Ta2AuAg in Pmmm, #47 was studied in MACE-MPA-0 (machine-learned potential) (remark: without LO-TO splitting), where its top zone-centre optical mode equals 163 cm^-1.
Ba2PbSn3O9 in P4/mmm (+3% uniaxial strain along [100], other dimensions held) was studied in r2SCAN (remark: doubtful), where its mh* (harmonic average over directions) equals 1.171 m₀ and its energy relative to the unstrained structure equals 9.749 meV atom⁻¹.
Within PBE, Sn in R-3 is found to have a near-Fermi-level density of states (DOS, window half-width ≈ 0.2 eV) of 0.218 states/eV per atom and an energy difference ΔE with respect to the P63/mmc phase of 67.98 meV atom⁻¹.
Within r2SCAN, HfTiCN in R3m, #160 is found to have a volume per atom of 11.0 Å3/atom.
MgMnS2 in P-4m2, #115 was studied in TPSS, where its net magnetic moment μ equals 0.00 Bohr magnetons per atom.
GaAl2As3 in P-3m1, #164 was studied in PET-OMat-S (machine-learned potential), where its lowest zone-center optical phonon frequency (negative if imaginary) equals 40.49 cm^-1.
Hf2Zr3N5 in C2/m, #12 (+3% shear strain between [001] and [010]) was studied in PBE, where its near-Fermi-level density of states (DOS, window half-width ≈ 0.2 eV) equals 0.317 states/eV per atom.
NbTi3C4 in Pmmm, #47 (-1.2% biaxial strain in the (001) plane) was studied in PBEsol, where its a-axis length equals 3.034 Å, its unit cell dimension b equals 4.284 Å, its unit-cell parameter c equals 6.175 Å, its ρ equals 5.886 g cm⁻³, its mean NN distance equals 2.142 Å and its d_min(Ti–first shell) equals 2.142 Å.